At the DFT-PBEsol level, trirutile-type Al2TeO6 (partner: Ag(001), face: (1 0 0)) shows a work of adhesion to Ag(001) by PBEsol of 1.20 J/m², a wetting ratio with Ag(001) by PBEsol of 0.54 and an energy of the interface with Ag(001) by PBEsol of 1.47 J/m².